Compound; Case; Functional; Remark; ε(+2/0) − E_VBM, a-InGaZnO4 [eV]; Ec − E(+2/0), amorphous InGaZnO4 [eV]; ε(+2/0) − E_VBM, a-SiO2 [eV]; Ec − E(+2/0), amorphous SiO2 [eV]
an O vacancy near the interface of amorphous SiO2 on amorphous InGaZnO4 (model 2); 2.9 Å into the amorphous SiO2 from interface 1, at a site bonded to 2 Si; hybrid DFT (HSE06); "one site in one model; includes a wider rearrangement of the stack; the carrier is trapped on other atoms nearby; not converged with the cell's size; this method missed its lab check"; 2.11; 0.51; 3.42; 4.05